First-principles data

Task: estimate the r2SCAN meta-GGA result for Sc₂OSe₂ [C2/m].
Answer: cell volume per atom 20.3 Å³/atom

Q: What does r2SCAN meta-GGA give for Ru5CuAl6 [Immm]?
A: The cell volume per atom is 13.2 Å³/atom.

Task: estimate the r2SCAN meta-GGA result for Mo4Ni3 [P6/mmm].
Answer: cell volume per atom 13.3 Å³/atom

Q: What does r2SCAN meta-GGA give for Li3YSb2 [P-3m1]?
A: The cell volume per atom is 21.4 Å³/atom.